DFT results

Task: estimate the HSE06 result for Cl on As's site in cubic BAs (F-43m) (neutral, 2 unpaired electrons) (remark: from a small supercell, whose images affect the defect strongly).
Answer: radial distance R of the 2 nearest B atoms from Cl 1.95 Å, longitudinal force constant ΦL(Cl–B) for the 2 B atoms nearest to Cl 3.4 eV/Å², distance from Cl to each of its 3rd to 4th closest B neighbors 2.67 Å and k_stretch(Cl–B) for the 3rd–4th nearest B 1.9 eV/Å²